Calculated properties

r2SCAN run on V7SiAl4C4 (space group C2/m), close pair finished: DOS within ~0.4 eV of E_F = 0.508 states/eV per atom, pair interaction energy E_int (negative values indicate attraction) = -0.067 eV
r2SCAN+D3(BJ)-ATM run on Au5Sn (space group R32), palladium atom occupying a tin lattice site, 1 out of 4 (remark: doubtful) finished: DOS within ~0.4 eV of E_F = 0.346 states/eV per atom
OFR2 run on Fe4Al3B2 (space group P4/mmm) finished: DOS within ~0.4 eV of E_F = 0.485 states/eV per atom
PBEsol run on Sc5RhAg4 (space group P4/mmm), tantalum atom occupying a scandium lattice site (next to 8 Ag), 1 out of 20 finished: DOS within ~0.4 eV of E_F = 0.904 states/eV per atom
LDA run on Sc4Rh2CuZn (space group R-3m) finished: DOS within ~0.4 eV of E_F = 0.665 states/eV per atom
HSE06 run on CaPtIn5 (space group P4/mmm) finished: DOS within ~0.4 eV of E_F = 0.295 states/eV per atom
vdW-DF2 run on La2Cu3Al (space group P63/mmc) finished: DOS within ~0.4 eV of E_F = 0.525 states/eV per atom
PBEsol run on Y3Zn9Al2 (space group C2/m), germanium atom occupying an aluminum lattice site, 1 out of 4 finished: DOS within ~0.4 eV of E_F = 0.445 states/eV per atom
HSE06 run on Hf3Si2 (space group P4/mbm), Ir substituting for Si, 1 in 12 finished: DOS within ~0.4 eV of E_F = 0.515 states/eV per atom
HSE06 run on LaCu2Zn2 (space group I4/mmm), Mn substituting for Cu, 1 in 10 finished: DOS within ~0.4 eV of E_F = 0.560 states/eV per atom, spin polarisation near the Fermi level = -5.45 %, net spin magnetisation per cell = 3.871 Bohr magnetons, largest single-site spin moment (m_max) = 4.389 Bohr magnetons
HSEsol run on In3N2As (space group P3m1), sulfur atom occupying a nitrogen lattice site (site 1 of 2), 1 out of 8 finished: DOS within ~0.4 eV of E_F = 0.106 states/eV per atom
PBEsol run on ZrNbTaAu2 (space group Cmcm) finished: DOS within ~0.4 eV of E_F = 0.722 states/eV per atom, isotropic shear modulus μ (Hill approximation) = 63.52 GPa, modulus of elasticity (Hill average) = 170.3 GPa, max. Γ phonon freq. (computed cell) = 207.2 cm^-1, ΔH_mix relative to Nb2TaAu2 (I4/mmm) and Zr2TaAu2 (I4/mmm) = -6.163 meV/atom, Hill-averaged Poisson ratio = 0.340
BLYP run on Ni4CuIn (space group F-43m), neutral oxygen interstitial, 24-atom supercell (remark: not the ground state; doubtful) finished: DOS within ~0.4 eV of E_F = 0.931 states/eV per atom
vdW-DF-C09 run on Fe14ZnGe (space group Cmmm) finished: DOS within ~0.4 eV of E_F = 0.898 states/eV per atom, spin polarisation near the Fermi level = -8.72 %, largest single-site spin moment (m_max) = 2.396 Bohr magnetons
PBEsol run on Mg2Ga (space group P-62m), Cd substituting for Mg (next to 6 Ga and 6 Mg), 1 in 24 finished: DOS within ~0.4 eV of E_F = 0.411 states/eV per atom
BEEF-vdW run on BaLaFeBiO6 (space group Cm) finished: DOS within ~0.4 eV of E_F = 0.164 states/eV per atom, spin polarisation near the Fermi level = 22.72 %, largest single-site spin moment (m_max) = 3.615 Bohr magnetons
LDA run on Mo5Ag (space group C2/m), neutral silver antisite on the molybdenum site (site 3 of 3), 36-atom supercell finished: DOS within ~0.4 eV of E_F = 0.679 states/eV per atom
PBEsol run on Mg2Cu3Ga (space group P63/mmc) finished: DOS within ~0.4 eV of E_F = 0.274 states/eV per atom, isotropic shear modulus μ (Hill approximation) = 63.53 GPa, modulus of elasticity (Hill average) = 157.5 GPa, C11 = 189.6 GPa, C12 = 53.81 GPa, C13 = 51.65 GPa
r2SCAN run on Sc4BiSb2 (space group I-42d), cadmium atom occupying an antimony lattice site, 1 out of 8 finished: DOS within ~0.4 eV of E_F = 0.935 states/eV per atom
PBEsol run on TiAu9 (space group C2/m), neutral gold vacancy (site 1 of 5), 30-atom supercell finished: DOS within ~0.4 eV of E_F = 0.467 states/eV per atom
HSE06 run on Sc4BiSe3 (space group Fmmm) finished: DOS within ~0.4 eV of E_F = 0.422 states/eV per atom
r2SCAN run on TiMo3S6Se2 (space group Pmm2) finished: DOS within ~0.4 eV of E_F = 0.332 states/eV per atom
optPBE-vdW run on YRuZn2 (space group I4/mmm) finished: DOS within ~0.4 eV of E_F = 0.376 states/eV per atom
HSE06 run on Hf5Te4 (space group I4/m) finished: DOS within ~0.4 eV of E_F = 0.473 states/eV per atom